When a short-circuited TiN(111)/ZrO2(001)/TiN(111) capacitor with a polar Pca2_1 film and Ti-terminated electrodes (8 cation planes thick, rock-salt TiN strained to fit the film, abrupt single-domain model, polarization counted from cubic fluorite, with 1/2 N added for each outermost cation at its top interface, at the top electrode) is calculated with PBEsol on r2SCAN+rVV10 geometries (remark: the same calculation in r2SCAN+rVV10 missed its lab check; a band edge is near the Fermi level in r2SCAN+rVV10, so carriers may spill into the film; electrons in the film probably pin an interface's barrier; includes any change in the interface's bonding), the ΔΦ_B for electrons (P away from electrode − P toward electrode) is 0.38 eV.

We ran HSE06 on r2SCAN+rVV10 geometries on Ba-doped tetragonal (P42/nmc) Hf0.5Zr0.5O2 with Ba on 3.12% of cation sites and compensating vacancies on 1.56% of O sites (in-plane cell vectors of the polar phase's (111) plane scaled by +2% biaxial strain, own orientation of lowest energy, one special quasi-random Zr16Hf15BaO63 cell) (remark: not checked against measurements; the tetragonal cell is distorted, and is tetragonal only on average) and found that its theoretical energy gap (counting any defect levels) is 5.44 eV.

We ran DD-r2SCAN on germanium substituting for yttrium in bixbyite yttria (6-coordinate Y site, mean Y–O bond length 2.28 Å, spin-only moments 1 μB (charge -2) and 0 μB (charge -3)) (remark: such values missed their lab check) and found that its optical ionization energy (vertical) for electron detrapping from charge -3 is 1.65 eV.

We ran DFT-HSE06 on a gallium–oxygen defect pair (Ga_Zn–O_i) in InGaZnO4 (IGZO) [P2/m] (cation-ordered cell, M = 1 μB at charge 0, M = 0 μB at charge -1) (remark: one charge is never the lowest (negative U); such barriers missed their lab check, and real ones can be far lower) and found that its classical electron trapping barrier from configuration-coordinate potential energy curves, defect charge 0 before capture is 0.03 eV, its Marcus activation energy for electron capture by the defect in charge state 0 is 0.01 eV, its classical hole-capture energy barrier from the crossing of the configuration-coordinate curves, initial charge -1 is 0.10 eV and its Marcus activation energy for hole capture by the defect in charge state -1 is 0.01 eV.

We ran DFT-r2SCAN on the bound Cl–vacancy pair, with the vacancy on the Al site, in Ti2AlN [P6_3/mmc] (chlorine with 3 Ti in its first coordination shell) and found that its minimum Cl-Ti distance is 2.41 Å and its distance from Cl to the nearest ideal Al lattice site (vacant) is 0.55 Å.

When the reaction Rh(MeCp)(chd)* + O* → Rh(MeCp)* + cyclo[CH(O)CH2CH2CHCHCH]* on Rh(111) precovered with 7.6 O per nm² (1.57 nm² cell, chd: 1,3-cyclohexadiene) is calculated with rev-vdW-DF2 (remark: this method missed its lab check on clean surfaces' barriers; includes a transfer of charge that depends on the cell, and is probably overstated; the layer has a lower arrangement that the search missed; the layer rearranges into a higher form than its reference, and a lower one may exist; the search may have missed a lower arrangement of the layer; the path may rise further; only an estimate, as no saddle converged), the reaction barrier referenced to the separately adsorbed reactants is 1.37 eV.

When the gas-phase reaction HfCp2Cl2 + SiH(OSiH3)3 → HfHCpCl2 + Si(OSiH3)3(cyclo[CHCHCHCHCH]) (second reactant: a molecular model of a hydride; surface modeled: silica) is calculated with PW6B95-D3(BJ)//ωB97X-D3(BJ) (remark: not checked against measurements), the activation enthalpy ΔH‡ at 298 K for the singlet pathway from isolated reactants is 156.0 kJ/mol.

We ran DFT-r2SCAN on Cl on O's site in amorphous In-Ga oxide (In:Ga = 1:5) (remark: a learned potential made the glass; not checked against measurements; the sites that gave a value needn't be typical) and found that its standard deviation over sites of the reaction energy for filling the O vacancy from ½Cl2 (charge +2 when empty, +1 when filled, Fermi level at the CBM) is 0.71 eV.

When a germanium–iron defect pair (Ge_Si–Fe_i) in silicon-I (spin magnetic moments of 3 and 2 μB in charge states +1 and 0, respectively) is calculated with DFT-HSE06 (remark: the pair isn't bound at some charges; such values missed their lab check), the photoluminescence linewidth at 0 K for recombination of a conduction-band electron with the defect in charge state +1 is 0.12 eV and the emission FWHM at 0 K for hole capture in charge state 0 is 0.13 eV.

When a Zn atom (bonded to 4 O; 3.73 Å from the defect) at an O vacancy holding two H (charge +2; as one H on metal and a hydroxyl; the missing O was bonded to 4 Zn; nearest metals Zn at 1.9 Å, Zn at 2.0 Å, Zn at 2.2 Å, Zn at 2.4 Å and Zn at 2.7 Å) in In-Zn-O in the amorphous phase (In:Zn at. ratio 1:5) is calculated with DFT-r2SCAN (remark: such values missed their lab check; a learned potential made the glass), the ⁶⁷Zn quadrupole coupling constant (C_Q) is 29.1 MHz and the EFG asymmetry parameter η is 0.42.

When a nitrogen–titanium defect pair (N_O–Ti_In) in cubic indium(III) oxide (net charge +3, electron spin 1/2, host In site with 6 bonds to O averaging 2.19 Å, symmetry close to C1) is calculated with r2SCAN on HSE06 geometries, the total spin-up minus spin-down population of the In atoms is 0.03 electrons, the total spin-up minus spin-down population of the N atoms is 0.63 electrons, the total spin-up minus spin-down population of the O atoms is 0.36 electrons and the total spin-up minus spin-down population of the Ti atoms is -0.02 electrons.

When a 3-atom Co cluster on Ge(100)-(2×1), with one H on each dimer atom (lowest form found, including any reaction with the surface) is calculated with rev-vdW-DF2 (remark: the same calculation in r2SCAN+rVV10 missed its lab check; an atom lies within the surface; it reacts with the surface, and a lower structure may well be missing), the formation energy per metal atom (reference: bulk metal) is 1.50 eV and the E_b = (E_slab + n E_atom − E_cluster/slab)/n is 3.67 eV.